{"compound": "reaction NbO(NH2)3(g) + e⁻ → NbO(NH2)2⁺(g) + NH2(g) + 2e⁻", "method": "B2GP-PLYP-D3(BJ)//ωB97X-D3(BJ)", "remark": "not checked against measurements; a structure keeps a stray imaginary mode", "0 K thermochemical threshold energy [eV]": 10.95}
{"compound": "the gas-phase ion-pair formation e⁻ + MoOCl(NH2) → MoO(NH2)⁺ + Cl⁻ + e⁻", "method": "r2SCAN-D4//ωB97X-D3(BJ)", "remark": "not checked against measurements; a ground state's spin is unsure", "0 K thermochemical threshold energy [eV]": 8.61}
{"compound": "fragmentation of an isolated CrO2(NH2)2 molecule into CrO2(NH2)⁻ and NH2 upon electron attachment", "method": "r2SCAN-D4//ωB97X-D3(BJ)", "remark": "not checked against measurements; the double hybrid and the other functionals disagree; a structure keeps a stray imaginary mode", "0 K thermochemical threshold energy [eV]": 1.08}
{"compound": "the gas-phase dissociative electron attachment e⁻ + WHF3 → WF3 + H⁻", "method": "B2GP-PLYP-D3(BJ)//ωB97X-D3(BJ)", "remark": "not checked against measurements; a ground state's spin is unsure", "0 K thermochemical threshold energy [eV]": 2.30}
{"compound": "gas-phase dissociative electron attachment e⁻ + Ti(CF3)(OMe)3 → Ti(CF3)(OMe)2⁻ (rearranged) + OCH3", "method": "r2SCAN-D4//ωB97X-D3(BJ)", "remark": "not checked against measurements", "0 K thermochemical threshold energy [eV]": 1.49}
{"compound": "gas-phase dissociative electron attachment e⁻ + Ti(C5Me5)(OMe)2 → Ti(C5Me5)(OMe)⁻ + OCH3", "method": "PBE0-D3(BJ)//ωB97X-D3(BJ)", "remark": "not checked against measurements; a ground state's spin is unsure", "0 K thermochemical threshold energy [eV]": 4.25}
{"compound": "gas-phase ion-pair formation e⁻ + Ge(vinyl)3 → Ge(vinyl)2⁺ + C2H3⁻ + e⁻", "method": "ωB97M-V//ωB97X-D3(BJ)", "remark": "not checked against measurements", "0 K thermochemical threshold energy [eV]": 9.37}
{"compound": "the gas-phase ion-pair formation e⁻ + nPrCOOH → CH3CH2CHC(O)OH⁺ (rearranged) + H⁻ + e⁻", "system": "parent molecule: butyric acid", "method": "B2GP-PLYP-D3(BJ)//ωB97X-D3(BJ)", "remark": "not checked against measurements", "0 K thermochemical threshold energy [eV]": 10.03}
{"compound": "the gas-phase dissociative electron attachment e⁻ + CHFBr2 → CFBr2⁻ + H", "method": "ωB97M-V//ωB97X-D3(BJ)", "remark": "not checked against measurements", "0 K thermochemical threshold energy [eV]": 1.77}
{"compound": "gas-phase EI fragmentation pathway SeOCl2 + e⁻ → SeCl2 + O⁺ + 2e⁻", "method": "B2GP-PLYP-D3(BJ)//ωB97X-D3(BJ)", "remark": "not checked against measurements", "0 K thermochemical threshold energy [eV]": 17.31}
{"compound": "gas-phase dissociative ionization e⁻ + acnac → CH3CCHC(O)CH3 + NMe⁺ (rearranged) + 2 e⁻", "system": "parent molecule: the neutral radical of the 4-methylamino-3-penten-2-onato ligand", "method": "B2GP-PLYP-D3(BJ)//ωB97X-D3(BJ)", "remark": "not checked against measurements", "0 K thermochemical threshold energy [eV]": 11.53}
{"compound": "e + C2HF → H + C2F+ + 2e (dissociative ionization, gas phase)", "system": "parent molecule: fluoroacetylene", "method": "PBE0-D3(BJ)//ωB97X-D3(BJ)", "0 K thermochemical threshold energy [eV]": 16.66}
{"compound": "ion-pair production in the gas phase (e + CrO2Cl → CrOCl⁺ + O⁻ + e)", "method": "PBE0-D3(BJ)//ωB97X-D3(BJ)", "remark": "not checked against measurements; a ground state's spin is unsure", "0 K thermochemical threshold energy [eV]": 12.12}
{"compound": "ZrOF + F⁻ channel of DEA to gaseous ZrOF2", "method": "PBE0-D3(BJ)//ωB97X-D3(BJ)", "remark": "not checked against measurements", "0 K thermochemical threshold energy [eV]": 3.13}
{"compound": "dissociative electron capture by LiI yielding Li⁻ + I in the gas phase", "method": "r2SCAN-D4//ωB97X-D3(BJ)", "remark": "not checked against measurements", "0 K thermochemical threshold energy [eV]": 3.03}
{"compound": "ion-pair production in the gas phase (e + YF3 → YF2⁺ + F⁻ + e)", "method": "ωB97M-V//ωB97X-D3(BJ)", "remark": "not checked against measurements", "0 K thermochemical threshold energy [eV]": 9.79}
{"compound": "the gas-phase dissociative electron attachment e⁻ + MoH(CO)3 → Mo(CO)3 + H⁻", "method": "ωB97M-V//ωB97X-D3(BJ)", "remark": "not checked against measurements", "0 K thermochemical threshold energy [eV]": 1.09}
{"compound": "e + AlFI → F + AlI+ + 2e (dissociative ionization, gas phase)", "method": "r2SCAN-D4//ωB97X-D3(BJ)", "remark": "not checked against measurements", "0 K thermochemical threshold energy [eV]": 13.47}
{"compound": "ion-pair production in the gas phase (e + SnF3Br → SnF3⁺ + Br⁻ + e)", "method": "ωB97M-V//ωB97X-D3(BJ)", "remark": "not checked against measurements", "0 K thermochemical threshold energy [eV]": 9.88}
{"compound": "gas-phase dissociative electron attachment e⁻ + MnCp(NH2) → MnCp + NH2⁻", "method": "r2SCAN-D4//ωB97X-D3(BJ)", "remark": "not checked against measurements", "0 K thermochemical threshold energy [eV]": 2.55}
{"compound": "gas-phase electron-impact dissociative ionization AlH(AsH3) + e⁻ → AsH3⁺ + AlH + 2e⁻", "method": "CCSD(T)//ωB97X-D3(BJ)", "remark": "not checked against measurements; the neutral has a lower form", "0 K thermochemical threshold energy [eV]": 9.84}
{"compound": "gas-phase dissociative electron attachment e⁻ + GaMe2(OAc) → GaMe2⁻ + OAc", "method": "ωB97M-V//ωB97X-D3(BJ)", "remark": "not checked against measurements", "0 K thermochemical threshold energy [eV]": 4.09}
{"compound": "gas-phase dissociative electron attachment e⁻ + Ir(C5Me5)(CO)2 → Ir(CO)2⁻ + C5Me5", "method": "r2SCAN-D4//ωB97X-D3(BJ)", "remark": "not checked against measurements", "0 K thermochemical threshold energy [eV]": 1.82}
{"compound": "gas-phase electron-impact dissociative ionization Rh(SiH3)(CO)4 + e⁻ → SiH3⁺ + Rh(CO)4 + 2e⁻", "method": "r2SCAN-D4//ωB97X-D3(BJ)", "remark": "not checked against measurements", "0 K thermochemical threshold energy [eV]": 10.88}
{"compound": "gas-phase electron-impact dissociative ionization SiOCl(OH) + e⁻ → OH⁺ + SiOCl + 2e⁻", "method": "CCSD(T)//ωB97X-D3(BJ)", "remark": "not checked against measurements", "0 K thermochemical threshold energy [eV]": 18.20}
{"compound": "gas-phase dissociative electron attachment e⁻ + GeMe3(OtBu) → GeMe3⁻ + OtBu", "method": "ωB97M-V//ωB97X-D3(BJ)", "remark": "not checked against measurements", "0 K thermochemical threshold energy [eV]": 2.80}
{"compound": "gas-phase dissociative electron attachment e⁻ + CH3CO → CH2=C=O⁻ + H", "system": "parent molecule: acetyl radical", "method": "PBE0-D3(BJ)//ωB97X-D3(BJ)", "remark": "not checked against measurements", "0 K thermochemical threshold energy [eV]": 2.01}
{"compound": "gas-phase dissociative ionization e⁻ + GeMe2Et → GeMe2⁺ + C2H5 + 2 e⁻", "method": "ωB97M-V//ωB97X-D3(BJ)", "remark": "not checked against measurements", "0 K thermochemical threshold energy [eV]": 9.67}
{"compound": "the gas-phase dissociative ionization e⁻ + TaCl2Br → TaCl2⁺ + Br + 2 e⁻", "method": "CCSD(T)//ωB97X-D3(BJ)", "remark": "not checked against measurements; a ground state's spin is unsure", "0 K thermochemical threshold energy [eV]": 11.81}
{"compound": "the gas-phase dissociative electron attachment e⁻ + HfCp2(OMe) → HfCp(OMe) + Cp⁻", "method": "B2GP-PLYP-D3(BJ)//ωB97X-D3(BJ)", "remark": "not checked against measurements", "0 K thermochemical threshold energy [eV]": 2.70}
{"compound": "gas-phase dissociative ionization e⁻ + BiPh → Bi + Ph⁺ + 2 e⁻", "method": "CCSD(T)//ωB97X-D3(BJ)", "remark": "not checked against measurements", "0 K thermochemical threshold energy [eV]": 10.41}
{"compound": "gas-phase dissociative ionization e⁻ + Ir(Me-amd)(cod) → Ir(Me-amd) + cod⁺ + 2 e⁻", "system": "Me-amd: N,N'-dimethylacetamidinato, cod: 1,5-cyclooctadiene", "method": "PBE0-D3(BJ)//ωB97X-D3(BJ)", "remark": "not checked against measurements", "0 K thermochemical threshold energy [eV]": 13.44}